1. monoclinic ZrO2 [P21/c], interstitial H, charge 0, spin 1/2, about C1 symmetry, nucleus: Zr with 7 O at 2.05 to 2.29 Å, 3.32 Å from the atom with the most spin: PBEsol on HSE06 geometries (remark: not checked against measurements; this charge is never the stable one) quadrupole coupling eQVzz/h of ⁹¹Zr -20.6 MHz